Task: estimate the ωB97X-D3(BJ) result for the vapor-phase conversion of MoBr4 into MoH(OH)Br4 via H2O oxidative addition (remark: a species has a lower, rearranged form; the path may end in a higher isomer of the product).
Answer: Hirshfeld charge at the Mo center of the product 0.62 e

Q: What does ωB97X-D3(BJ) give for the gas-phase addition Mo((CH3)3CN)2Cl2 + SiH4 → MoH(SiH3NC(CH3)3)((CH3)3CN)Cl2?
A: The Hirshfeld charge at the Mo center of the product is 0.67 e and the Hirshfeld charge at the Si center of the product is 0.34 e.

Task: estimate the ωB97X-D3(BJ) result for the gas-phase addition MoO2Br2 + SiH3N(CH3)2 → MoO(N(CH3)2)(SiH3O)Br2.
Answer: Hirshfeld charge at the Mo center of the product 0.83 e and Hirshfeld charge at the Si center of the product 0.35 e

Q: What does ωB97X-D3(BJ) give for the gas-phase addition Mo((CH3)3CN)2Cl2 + BCl3 → Mo(BCl2NC(CH3)3)((CH3)3CN)Cl3?
A: The Hirshfeld charge at the Mo center of the product is 0.72 e and the Hirshfeld charge at the B center of the product is 0.18 e.

Q: What does ωB97X-D3(BJ) give for the vapor-phase conversion of MoI4 into MoH(CH3)I4 via CH4 oxidative addition?
A: The Hirshfeld charge at the Mo center of the product is 0.42 e.

Task: estimate the ωB97X-D3(BJ) result for the gas-phase reaction MoOCl4 + Si(CH3)(OSiH3)3 → Mo(OSi(OSiH3)3)(CH3)Cl4 (second reactant: a molecular model of a methyl; surface modeled: a low-k organosilicate) (remark: the new group bends back onto the metal, which a surface may not allow).
Answer: Hirshfeld charge at the Mo center of the product 0.76 e and Hirshfeld partial charge on Si at the reaction center of the product 0.62 e